First-principles data

DFT (PBEsol) predicts that S substituting for N (next to 6 W) in W2MoN3 [P-6m2] (1 in 12) has an a-axis lattice constant of 2.880 angstrom, a c-axis length of 8.668 angstrom, a mean dopant–neighbour distance over the 6 closest atoms of 2.325 angstrom and a lattice volume change on a per-atom basis of 3.400 %.

r2SCAN meta-GGA gives orthorhombic Au3RhNi2Ag6 [Cmmm] a compression modulus of 135 GPa.

HISS gives the (001) surface of SrTcO3 [C2/m] (12.3 Å film) a workfunction of 3.79 eV.

r²SCAN+SOC predicts that the (110) surface of Ta5W [P4/mmm] (9.2 Å film) has a workfunction of 4.87 eV.